DFT results

potassium metatitanate (K2TiO3) (space group Cmcm)
functional: r²SCAN
average QTAIM atomic volume of K: 18.9 Å³
average QTAIM atomic volume of Ti: 7.7 Å³
average QTAIM atomic volume of O: 16.5 Å³

RbK2GdNb2O8 (space group P-3m1)
functional: r2SCAN shifted to the HSE06 gap
optical absorption edge at 1 μm⁻¹ (direct transitions only): 5.96 eV
calculated absorption onset relative to the band gap: 0.10 eV
optical absorption edge at 10 μm⁻¹ (direct transitions only): 6.32 eV
α at 589 nm (direct transitions only): 0.00 per μm
ideal solar cell efficiency for a 0.5 μm thick absorber with direct absorption only: 0.0 %

cesium mercury sulfide Cs2Hg3S4 (space group Ibam)
functional: r2SCAN+rVV10
bulk-to-shear modulus ratio: 2.20
speed of sound (longitudinal): 2.66 km/s
S-wave velocity V_S: 1.42 km/s
mean acoustic wave velocity: 1.58 km/s
θ_Debye: 153 K
lower limit of lattice thermal conductivity: 0.32 W/mK

calcium iron iridium phosphide CaFeIrP2 (space group I-4m2)
functional: r²SCAN
electronic density of states at the Fermi level N(E_F): 0.56 per eV per atom

chenite (Pb4Cu(SO4)2(OH)6)
functional: r²SCAN
effective DOS N_v (T = 300 K): 6.9e+20 cm^-3
E(VB) − E(VB−1) in the spin channel of the valence-band maximum: 0.49 eV
energy offset to the valence-band maximum of the other spin channel: 0.15 eV

Cu-Zn-Al compound Cu3Zn2Al (space group Cmmm)
functional: r²SCAN
copper 3d density of states at the Fermi energy per eV per copper atom: 0.056
zinc 3d density of states at the Fermi energy per eV per zinc atom: 0.006
aluminum 3p density of states at the Fermi energy per eV per aluminum atom: 0.28

calcium lutetium aluminum oxide CaLuAl3O7 (space group P2_1)
functional: r²SCAN
hull distance: 48 meV/atom
cohesive energy per atom: 6.49 eV/atom
density: 4.62 g/cc

YNiRhB2C (space group I-4m2)
functional: r²SCAN
first-neighbor distance r(B–C): 1.50 Å
first-neighbor distance r(Ni–B): 2.13 Å
first-neighbor distance r(Rh–B): 2.13 Å
first-neighbor distance r(Y–C): 2.55 Å

Zr4TiCo (space group P4/mcc)
functional: r²SCAN
unscreened free-carrier plasma energy ħω_p: 1.94 eV
smallest principal Drude plasma energy ħω_p: 1.84 eV
lowest volume plasmon energy E_p: 16.86 eV
LSPR quality factor −ε′/ε″ (λ = 633 nm): 0.14
absorptance averaged over the solar spectrum in the opaque limit: 37 %
visible light transmittance of a 10 nm film: 21 %

C2H2Cl2Cu2N3 (space group Pnna)
functional: r2SCAN+rVV10
bulk-to-shear modulus ratio: 4.60
speed of sound (longitudinal): 3.79 km/s
S-wave velocity V_S: 1.56 km/s
mean acoustic wave velocity: 1.76 km/s
θ_Debye: 224 K
lower limit of lattice thermal conductivity: 0.70 W/mK

lithium tin oxide Li4SnO4 (space group Cmcm)
functional: r²SCAN
formation energy per atom: -2.01 eV/atom

FrCr5Se8 (space group C2/m)
functional: r2SCAN shifted to the HSE06 gap
RI (long-wavelength limit): 3.30
electronic dielectric constant: 10.9
refractive index n (λ = 589 nm): 3.25
optical birefringence (λ → ∞): 0.190
birefringence value (Δn) at λ = 589 nm: 0.579
optical absorption edge at 1 μm⁻¹ (direct transitions only): 1.23 eV